Calculated properties

r2SCAN gives ReFe16Al34 (I4/m) a net moment of 0.00 μB/atom. r2SCAN gives CoZnB (cobalt zinc boride) (#191) a net moment of 0.00 μB/atom. r²SCANh predicts that Ca₂RuH₆ (calcium ruthenium hydride) (#225) has a net moment of 0.00 μB/atom. r²SCAN+rVV10 gives CrTeBr (I41md) a net moment of 1.00 μB/atom. r2SCAN predicts that AlN (aluminum nitride) (#203) has a net moment of 0.00 μB/atom. r2SCAN gives Ge₂La₅OPb (#140) a net moment of 0.00 μB/atom. r2SCAN gives intermetallic FeGa₃ (#13) a net moment of 0.00 μB/atom. r2SCAN predicts that Ca₂TiVN₄ (calcium titanium vanadium nitride) (#166) (remark: the magnetic order is undecided) has a net moment of 0.00 μB/atom. r2SCAN predicts that YScZrO₅ (yttrium scandium zirconium oxide) (#2) has a net moment of 0.00 μB/atom. r²SCAN+rVV10 predicts that NaIn₄PbSb₃ (sodium indium lead antimonide) (#215) has a net moment of 0.00 μB/atom. r2SCAN gives O₅Si₂Ti (#2) a net moment of 0.00 μB/atom. r²SCAN+rVV10 predicts that Sc₂V₃Sb₄ (scandium vanadium antimonide) (#194) (remark: the magnetic order is undecided) has a net moment of 0.05 μB/atom. r2SCAN predicts that GaHfN (gallium hafnium nitride) (#31) has a net moment of 0.00 μB/atom. r2SCAN predicts that Cu3ZrO4 (P1) has a net moment of 0.00 μB/atom. r²SCAN+U gives perovskite MnO₃V a net moment of 0.00 μB/atom. r²SCAN+rVV10 gives Mo₃CoP₄ (molybdenum cobalt phosphide) (#187) a net moment of 0.00 μB/atom.